Calculated properties

PBEsol ΔSCF on r2SCAN+rVV10 geometries run on bare TiSi2 (001) substrate (C54 phase), F atom (bonded to Ti; one of 2 alike) of intact adsorbed TiF4, adsorbate coverage of 0.64 per nm² (remark: its lab check passed, but had no case like this; the thin slab distorts; the surface is metastable, as it has a lower form) finished: F 1s binding energy (referenced to the Fermi level, calibrated to one measured line) = 684.01 eV
DFT (r2SCAN) run on Zn at an W site in a-W36Si14N50, sample mean, one value per site (remark: a learned potential made the glass) finished: electrons lost by Zn according to Bader charge analysis = 0.72 e, volume enclosed by the zero-flux surfaces around Zn = 11.6 Å^3, magnetic moment per Zn atom = 0 μB, distance from Zn to its nearest neighbor = 2.03 angstrom
BEEF-vdW on rescaled rev-vdW-DF2 geometries run on N-terminated ε-TaN(10-11) with Mg in place of one N atom in the top plane, Mg displaced from the lattice site after relaxation (remark: the same calculation in rev-vdW-DF2 missed its lab check on pure metals) finished: substitution energy of Mg for N, Mg from solid Mg, N returned to gaseous NH3 minus 3/2 H2 = 1.80 eV
harmonic transition-state theory on optB88-vdW//rev-vdW-DF2 run on dissociation NH3* → NH2* + H* on the Mo(110) surface precovered with 1.1 toluene molecules per nm², 1.75 nm² surface supercell (remark: the same calculation in rev-vdW-DF2 missed its lab check on clean surfaces' barriers; any barrier to entering the layer is left out) finished: log10 of the reactive uptake coefficient at 300 °C, excluding site blocking by the layer = -0.5
rev-vdW-DF2 run on atomic O adsorbed on Ru/Si-terminated CsCl-type RuSi(110) precovered with 12.3 O per nm², 0.97 nm² surface supercell (remark: the surface itself rearranges; the layer rearranges into a higher form than its reference, and a lower one may exist; the layer has a lower arrangement that the search missed; the search may have missed a lower arrangement of the layer; may include a further rebuilding of the surface) finished: net charge of the adsorbed species by Bader analysis = -1.26 e, Δφ on adsorption = -0.43 eV, highest harmonic vibrational frequency of the adsorbate = 711 1/cm
HSE06 on r2SCAN+rVV10 geometries run on one monolayer of SiGeSe2 in the SnS structure type, oriented with Si,Se above and Ge,Se below, coherent switching, fixed cell (remark: not checked against measurements; not at this method's own saddle) finished: switching energy barrier = 689.36 meV per 4-atom cell
DLPNO-CCSD(T)/CBS//B3LYP-D4 plus ωB97M-V/SMD solvation with no outer waters run on ligand-exchange equilibrium [Ge(OH)5]⁻ + C6H6O3 ⇌ [Ge(C6H5O3)(OH)4]⁻ + H2O in water, ligand, in any protonation state: maltolate (remark: not checked against measurements, and ωB97M-V/SMD's mean absolute error on binding constants is 9.3 log units) finished: base-10 logarithm of the equilibrium constant at 25 °C = 1.4
TASK on r2SCAN+rVV10 geometries run on zero-bias MIM junction of FE ZrO2(111) (Pca2_1) with Ru(0001) on both sides, 6 cation planes thick, hcp Ru strained to fit the film, abrupt single-domain model, polarization counted from cubic fluorite, with 1 O removed for each outermost cation at its top interface, polarized toward the top interface (remark: not checked against measurements) finished: electric field across the film thickness (negative when opposing the polarisation) = -3.0 MV/cm
RPBE-D3//r2SCAN+rVV10 run on CH4 adsorbed on 4H-SiC(000-1) with monolayer H termination of the top C atoms, adsorbed as the whole molecule, 1.02 per square nanometre (remark: not checked against measurements) finished: adsorption energy (negative if bound) = -0.15 eV
PBEsol on rescaled r2SCAN geometries run on cubic Ir (iridium) (space group Fm-3m), cleavage fracture on a (111) plane decorated with Mg_Ir substitutional defects, Γ_Mg = 3.91 nm⁻² (1 per 4 primitive 2D cells), cell charge q = 0, cleaved between atomic planes spaced by 2.22 Å (remark: not checked against measurements) finished: change in rigid work of separation per Mg atom relative to the pure crystal = -0.11 eV, maximum traction under rigid separation (estimated at the r2SCAN peak-traction opening) = 41.8 GPa, relative change in peak traction compared with the pure crystal, estimated at the r2SCAN peak opening = -6.5 %
DFT (r2SCAN) run on 2H-moly disulfide, Re_Mo–P_S center, 2H phase, at the experimental lattice parameters, q = 0 (remark: such values missed their lab check, which had only other elements) finished: initial-state S 2p BE shift vs. the perfect crystal (avg. of 3 atoms, 2.5 Å from defect center) = 0.25 eV, initial-state Mo 3d BE shift vs. the perfect crystal (avg. of 2 atoms, 2.5 Å from defect center) = -0.24 eV, S 2p BE(defective) − BE(pristine), initial state only, 2-atom mean for the lower-valued of 2 kinds of site at 3.4 Å from the defect centre = -0.02 eV, sulfur 2p initial-state chemical shift in binding energy, referenced to the perfect lattice and averaged over the 2 atoms in the higher-valued of 2 distinct sets lying 3.4 Å from the centre of the defect = 0.23 eV, initial-state Mo 3d core-level binding energy shift relative to the pristine crystal for an atom 3.4 Å from the defect center = 0.07 eV, initial-state S 2p BE shift vs. the perfect crystal (avg. of 2 atoms, 4.0 Å from defect center) = -0.06 eV
HSE06 ΔSCF on r2SCAN geometries run on amorphous In-Ga-Zn oxide (In:Ga:Zn = 1:3:2), nearest metal to an H on metal at an O vacancy holding one H (charge +1) (remark: not checked against measurements; a learned potential made the glass; without the cell's charged background, about 0.2 eV higher per unit of positive charge) finished: mean Zn 2p core-level binding-energy shift over 4 Zn sites (relative to the Zn mean in the defect-free film) = 0.36 eV, minimum Zn 2p core-level shift (CLS) across 4 Zn sites, referenced to the mean Zn binding energy in the defect-free film = 0.22 eV, XPS binding-energy shift of Zn 2p from the zinc average in the defect-free film (highest value among 4 sites where the probed atom is Zn) = 0.56 eV
PBEsol on r2SCAN geometries run on Ga atom dissolved interstitially in amorphous HfO2, in charge state +3, mean value across supercells (remark: not checked against measurements; a learned potential made the glass; may be too low, as a lower state was found; a lower path may be missing; a saddle is unconfirmed) finished: barrier to diffuse 10 Å from its lowest-energy site = 3.48 eV
HISS run on regular arsenic-arsenic bond near the interface of Al2O3 with the arsenic-terminated (001) face of GaAs, 1.5 Å into the GaAs from interface 2, the lower As-terminated (001) face of GaAs against Al2O3, at a site bonded to 1 Al + 1 As + 2 Ga, Fermi level at the VBM of GaAs (remark: one site in one model; a charge may be bound only by the small cell; not checked against measurements) finished: formation energy of the -1 charge state from the as-built neutral site = 1.51 eV
r2SCAN+rVV10 run on HfO2(-111) (monoclinic, hydroxylated, terminal OH 2.3/nm², bridging OH 2.3/nm²), band of the bend of OH bonded to two Hf (mixed with the symmetric Hf-O stretch of OH bonded to two Hf; the 6th highest in wavenumber of 6 such; one mode per cell) at the reacting site after the step O-H* + TaCl5 → O-TaCl4* + HCl, 1.3 nm² supercell (remark: such values missed their lab check in r2SCAN+rVV10; the product may have lower forms; less sure, as it couples to atoms that were held) finished: harmonic vibrational wavenumber ν̃ = 560 1/cm
hybrid DFT (HSE06) run on Si (elemental silicon), Cr_i–Au_Si center, lowest-energy structure taken separately for each charge finished: (0/-1) charge transition level above the VBM at -1.5% hydrostatic volume change = 1.030 eV, (0/-1) charge transition level above the VBM at +1.5% hydrostatic volume change = 1.022 eV, charge transition level ε(0/-1) relative to the VBM at -2% biaxial strain in the (001) plane, most favorable defect orientation = 0.877 eV, charge transition level ε(0/-1) relative to the VBM at +2% biaxial strain in the (001) plane, most favorable defect orientation = 0.760 eV, CTL (0/-1) from the valence band edge at -1% strain, [110] uniaxial loading, most favourable orientation = 0.935 eV, CTL (0/-1) from the valence band edge at +1% strain, [110] uniaxial loading, most favourable orientation = 0.996 eV
DFT (r2SCAN) run on H interstitial in amorphous In-W-O (In:W = 5:1), site-averaged value (remark: a learned potential made the glass; not checked against measurements; leaves out levels buried in the valence band, so may be too shallow) finished: occupied KS defect state energy referenced to the conduction-band minimum in the -1 charge state, as OH beside two trapped electrons = -0.83 eV
r2SCAN+rVV10 run on single Fe adatom on diamond(111) with one H on each top C atom finished: distance to the closest H atom at the energetically most favorable site = 2.39 angstrom, z_ad − z_top(clean) at the lowest-energy site = 1.94 angstrom, Bader charge q in the most favorable site = 0.04 e, magnitude of the Hirshfeld atomic spin population N↑ − N↓ of the adatom at the minimum-energy site = 3.89 μB
r2SCAN+rVV10 run on Si2H6 on the bare GaAs(110) surface, adsorbed as the whole molecule, 0.74 per square nanometre finished: shortest bond length between an H atom of the adsorbate and an Ga atom of the surface = 2.13 angstrom, largest Δd(Si-H) on adsorption = 0.022 angstrom, largest change in d(Si–Si) from the free to the adsorbed molecule = 0.013 angstrom
RPBE//r2SCAN+rVV10 run on HfF4(-111), reaction Hf(acac)2* + F* + Sn(acac)2(g) → Hf(acac)3* + SnF(acac)(g) at a top Hf atom (originally bonded to 6 F), 1.78 nm² cell (remark: not checked against measurements; a state may be metastable) finished: reaction energy of the ligand uptake step = 1.71 eV
DFT (r2SCAN) run on orthorhombic Ni2Si (dinickel silicide) (space group Pnma), platinum impurity atoms dissolved, chemical-potential range limited by precipitation of the pure elements or by vacancies forming spontaneously, without other compounds as competing phases (remark: not checked against measurements; this route is in doubt) finished: equilibrium E_a for interstitial diffusion from the ground-state site, Ni-rich = 4.36 eV, equilibrium E_a for interstitial diffusion from the ground-state site, Si-rich = 5.15 eV
LAK on r2SCAN geometries run on amorphous In-Ga oxide (In:Ga = 2:1), O atom (bonded to 2 In and 1 Ga at 1.85 to 2.14 Å), defect-free, quenched sample 5 (remark: such values missed their lab check; a learned potential made the glass) finished: ¹⁷O C_Q = 5.01 MHz
HSEsol run on ZnO (zinc monoxide), Pd_Zn center, lowest-energy structure taken separately for each charge (remark: not checked against measurements) finished: relaxation volume ΔV_rel of the 0 charge state = 4.9 Å^3, slope of the defect formation energy versus biaxial strain in the (001) plane (tensile positive) for charge state 0 = -87 meV/%, strain derivative of the defect formation energy for uniaxial stress along [100] (tensile strain positive), charge state 0, minimum over defect orientations = -57 meV/%, strain sensitivity of the defect formation energy under [100] uniaxial tensile stress, signed maximum over orientations (q = 0) = -7 meV/%
LC-ωPBE-D3(BJ)/SMD//B3LYP-D4 run on aqueous cleavage of the Zn-O bond of Zn(OH)(H2O)2-OIn(OH)2(H2O) (a cluster model of an oxide of In, Ga, Zn or Sn, such as IGZO or ITO) by acid hydrolysis with H3O⁺, hydrolytic pathway, 1 M etchant, 3 added explicit waters (remark: this method missed its lab check; includes the metal's uptake of water; the metal may hold too few waters; forms with a further bridge, which can be much lower, were left out) finished: activation free energy ΔG‡ for breaking the Zn-O bond at 25 °C (referenced to infinitely separated reactants) = -19.5 kJ mol⁻¹, relative free energy of the product complex (PC) at 25 °C, with the sum of the isolated reactants set to zero = -28.4 kJ mol⁻¹